First-principles data

- Y2O3 (yttrium oxide), yttrium-vacancy-assisted migration of yttrium-site silicon, bixbyite, q = -2: RPA+ on r2SCAN's orbitals (remark: this method missed its lab check) activation energy for 3D migration 2.84 eV
- Al2O3 in C2/m, Si migration by the vacancy mechanism, θ-phase, on Al's site, paired with a vacancy of Al, charge -2: hybrid DFT (HSE06) migration energy (Em) parallel to [0 1 0] 3.54 eV, highest saddle-point energy for solute jumps 3.54 eV
- Cu2In2Se3S in C2, Cu migration by the interstitial mechanism, charge: 1, path: the easiest: HSE06 on a learned potential's paths migration energy 0.22 eV
- GaAs (gallium arsenide), interstitial phosphorus (P_i) diffusion, zinc-blende, q = +1: DFT (r2SCAN) activation energy for 3D migration 0.65 eV
- Hf7ZrO16 in P1, O migration by the vacancy mechanism, charge: -2, path: the easiest: HSE06 on a learned potential's paths migration energy 0.64 eV
- C (carbon), interstitial copper (Cu_i) diffusion, diamond-cubic, q = 0, unpaired electrons: 1: RPA+ on HSE06's orbitals (remark: The program warned of lost_moment) activation energy for 3D migration 0.13 eV
- TiSi2 in Fddd, Ge migration by the vacancy mechanism, C54, on Ti's site, paired with a vacancy of Ti: DFT (r2SCAN) migration energy (Em) parallel to [1 0 -1] 3.21 eV, upper-bound migration barrier for 3D percolation 3.85 eV
- MgHfO3 (magnesium hafnate) in #161, oxygen vacancy hopping, ion charge: -2, path: the easiest: r2SCAN on a learned potential's paths migration energy 0.88 eV
- Ge1 N4 Si1 Zn2 in #82, interstitial zinc (Zn_i) diffusion, ion charge: 2, path: the easiest: HSE06 on a learned potential's paths migration energy 0.73 eV
- Si (silicon) in #227, interstitial calcium (Ca_i) diffusion, diamond-cubic, q = +2: hybrid DFT (HSE06) migration barrier for 3D diffusion 1.64 eV
- ZnSe (zinc selenide), selenium-vacancy-assisted migration of selenium-site chlorine, zinc-blende, q = +3: RPA+ on r2SCAN's orbitals (remark: The guest and the vacancy have formal charges of one sign, so they may repel, and be kept together only by the definition; this method missed its lab check) activation energy for 3D migration 1.42 eV
- GeO2, Al migration by the interstitial mechanism, rutile, charge +3: CCSD(T) embedded in RPA+ (remark: this method missed its lab check) energy barrier to migration along [0 0 1] 0.52 eV
- HfSiO4 in I41/amd, Sn migration by the interstitial mechanism, zircon-type, charge 0: hybrid DFT (HSE06) (remark: The lowest form's or the saddle's largest moves, in the smaller cell and then in HSE06, add up to over 0.8 Å, so HSE06's value is less sure) migration energy (Em) parallel to [0 0 1] 0.33 eV
- SrTiO3 (strontium titanate), titanium vacancy hopping, tetragonal, q = -4: hybrid DFT (HSE06) (remark: The elastic band doubled back on itself, so its highest point may not be the hop's lowest saddle; not checked against measurements) single-hop diffusion barrier at the second-shortest hop distance of 3.91 Å 5.04 eV
- defect chalcopyrite zinc indium telluride, interstitial tellurium (Te_i) diffusion, path: the easiest: HSE06 on a learned potential's paths migration energy 0.52 eV
- C1 N2 O2 Sm2 in #164, oxygen vacancy hopping, ion charge: -2, path: the easiest: r2SCAN on a learned potential's paths migration energy 0.60 eV